Computed values

- intermetallic MgCr2Pd9 (I4/mmm): WC (remark: not the ground state) calculated band-gap energy 0.0 eV
- α-MoB, at 4 GPa: SCAN+rVV10 calculated band-gap energy 0.0 eV [lab value: MoB (α, I41/amd) at ambient pressure: band gap = 0 eV (metallic, no gap)]